α-LiGaO2 (R-3m), -0.5% uniaxial strain along [0001] by PBEsol -> calculated E_gap 3.98 eV; vs experimental value: unstrained LiGaO2 (orthorhombic, Pna21): band gap = 5.6 eV
TiO₂ (Fd3̄m, no. 227), (001) plane strained biaxially by +3% by PBE+U -> calculated E_gap 3.30 eV; vs experimental value: unstrained TiO2 (phase not stated): band gap = 3.03 eV (0 K, direct)
cubic BaTiO₃, +2% [111] uniaxial strain, lateral dimensions fixed by PBE -> calculated E_gap 1.62 eV; vs experimental value: unstrained BaTiO3 (Pm-3m): band gap = 3.41 eV (thermal gap from high-temperature equilibrium conductivity (above 600 C), conductivity minimum vs PO2)
In₄Ga₂As₃Sb₃ (C2, no. 5), +2.4% [001] uniaxial strain, lateral dimensions fixed by r2SCAN -> calculated E_gap 0.00 eV
rock-salt RbBr (Fm-3m) by PBE0 -> calculated E_gap 6.17 eV; vs experimental value: band gap = 7.4 eV (rocksalt)
Au2CuSn3 (P63/mmc), -1.5% biaxial strain in the (0001) plane by PBEsol -> calculated E_gap 0.00 eV
Cs2Se (Pnma) by HSE06@PBE -> calculated E_gap 2.67 eV
SnGe3O4 (Pm) by PBE -> calculated E_gap 0.94 eV